First-principles data

Calculations on WMoRuRh (P4mm) (1 + 1 superlattice) with PET-OMat-S (machine-learned potential) yield a mean atomic volume of 14.9 Å^3/atom.